Calculated properties

Ti on W's site in free-standing monolayer WS2 (2H) under 2% biaxial compression; HSE (remark: such sites, shapes and spins missed their lab check); distance from the Ti atom to its nearest neighbour, S (charge +1): 2.39 Å; Bader charge of the Ti atom (charge +1): 1.69 e; distance from the Ti atom to its nearest neighbour, S (charge 0): 2.38 Å; Bader charge of the Ti atom (charge 0): 1.68 e; net spin moment (charge -1): 1 μB; distance from the Ti atom to its nearest neighbour, S (charge -1): 2.35 Å